1. monoclinic ZrO2 (P21/c, monoclinic), V(O)-N(O) pair, in the most stable geometry along its diffusion pathway: HSE06 (remark: a rival form or path lies close; not checked against measurements) relaxation volume (charge -1, Fermi level at the valence band top) 1.0 Å³, relaxation volume (charge -1, Fermi level at the conduction band bottom) 1.5 Å³
2. beta-Ga2O3 (C2/m), N on O's site next to a vacancy of Ga, in its lowest form at each charge: DD-r2SCAN (remark: not checked against measurements) relaxation volume (charge +4, Fermi level at the valence band top) 3.9 Å³, relaxation volume (charge +4, Fermi level at the conduction band bottom) 32.6 Å³, slope of the formation energy with tensile biaxial strain in the (001) plane (charge +4, Fermi level at the valence band top) 10 meV/%, slope of the formation energy with tensile strain under uniaxial stress along [100] (charge +4, Fermi level at the valence band top) -26 meV/%